[r²SCAN molecular dynamics] WSe2 (monolayer), one impact of a neutral 35 eV Ar atom, launched straight down at a 0 K slab, toward a spot 0.1 Å from the middle of the widest space between top atoms, on a line 1.81 Å from one top Se and 1.94 Å from a second, depths counted down from the highest host atom, negative values lying above it (remark: one trajectory, not a mean): kinetic energy of the slab (at 306 fs) = 10.57 eV, kinetic energy of the slab (at 348 fs) = 9.03 eV
[DFT (LDA)] Pca2₁ HfO2 with 6.25% Sc on cation sites, compensated by vacancies on 1.56% of O sites, (111) thin film, in-plane biaxial strain -2%, one Hf30Sc2O63 quasirandom supercell, homogeneous ferroelectric switching with the path passing through the tetragonal polymorph (remark: not checked against measurements; the tetragonal structure is no minimum here, so the path may pass by others): switching barrier = 49.5 meV per formula unit, energy of the reversed state relative to the start, with the dopants left in place = 2.5 meV per formula unit, spontaneous polarization (half the charge switched along c) = 56.0 μC/cm²